* clean (111) facet of Cu, reaction RuO4 → RuO4* (between the inhibitors) at a full inhibitor layer of benzotriazole (bound by benzotriazole → C6H4N3* + ½ H2; 4.7 per nm²), 1.48 nm² periodic slab, gas held at 10 Pa: transition-state theory on rev-vdW-DF2//r²SCAN+rVV10 (remark: not checked against measurements; from a constrained structure, not a true saddle; the adsorbed precursor is ionized, so this holds only at about one per cell; the inhibitors move aside, over an unknown barrier; the top may be a constrained point on the way into the layer; with estimated vibrations) log10 of the rate constant from the adsorbed state in s⁻¹ at 250 °C -4.3